Simulation summary

Formula	Symmetry	Case	Theory	Remark	Ta 4f core-level binding energy shift relative to substitutional Ta on the Hf site in charge state +1 [eV]
HfZrO4	Pc	N on O's site next to Ta on Hf's site, polar orthorhombic phase, Hf and Zr in alternate (001) planes, charge +2, on the O site with 2 Hf at 2.04 to 2.13 Å and 1 Zr at 2.17 Å, atom: Ta with 6 O at 1.97 to 2.10 Å and 1 N at 2.13 Å, part of the defect	PBEsol ΔSCF on r2SCAN geometries	such values missed their lab check, which had only other elements; the frozen core may make Ta's shifts 10 to 20% too large	-0.03